Computed values

Q: What does optB86b-vdW give for WSeS (P6̄m2, #187)?
A: The total magnetic moment per atom is 0.00 μB/atom.

Task: estimate the r²SCAN+rVV10 result for MgAlTe₂Br (P3m1, #156).
Answer: total magnetic moment per atom 0.00 μB/atom

Q: What does r2SCAN give for CaMgPd₂ intermetallic (P4/mmm, #123)?
A: The total magnetic moment per atom is 0.00 μB/atom.

Task: estimate the r2SCAN result for La3Pt4Ge16 (I4/mmm).
Answer: total magnetic moment per atom 0.00 μB/atom

Task: estimate the r²SCAN+D4 result for β-GaO(OH).
Answer: total magnetic moment per atom 0.00 μB/atom

Task: estimate the r2SCAN result for Nd14Ti15O39S12 (C2) (remark: 4f moments left out).
Answer: total magnetic moment per atom 0.00 μB/atom

Q: What does r²SCAN+rVV10 give for magnesium sulfide (MgS) (P6₃/mmc, #194)?
A: The total magnetic moment per atom is 0.00 μB/atom.

Task: estimate the r2SCAN result for LuPd₂Au intermetallic (P4/mmm, #123).
Answer: total magnetic moment per atom 0.00 μB/atom

Q: What does r2SCAN give for Y₃ScZn₄ intermetallic (Im3̄m, #229)?
A: The total magnetic moment per atom is 0.00 μB/atom.

Task: estimate the r2SCAN result for lutetium aluminum oxide (LuAlO₃) (R3c, #161).
Answer: total magnetic moment per atom 0.00 μB/atom

Q: What does HSE06 give for CaZnNF (P4/nmm)?
A: The total magnetic moment per atom is 0.00 μB/atom.

Q: What does r2SCAN give for Li₂Pd₃Cu₂ intermetallic (P3̄m1, #164)?
A: The total magnetic moment per atom is 0.00 μB/atom.

Task: estimate the r2SCAN result for CsI₂Br (Pnma, #62).
Answer: total magnetic moment per atom 0.00 μB/atom

Q: What does r2SCAN give for BaCu₂SeS (P4/nmm, #129)?
A: The total magnetic moment per atom is 0.00 μB/atom.

Q: What does PBE give for Nb2Si (I4/mcm)?
A: The total magnetic moment per atom is 0.00 μB/atom.

Task: estimate the r²SCAN+rVV10 result for sodium niobium nitride (NaNbN₂) (I4̄2d, #122).
Answer: total magnetic moment per atom 0.00 μB/atom